First-principles data

B2 AgCl was studied in revPBE (remark: doubtful: it includes the strain energy of another functional's geometry), where its energy relative to the rocksalt structure equals 149.6 meV/atom.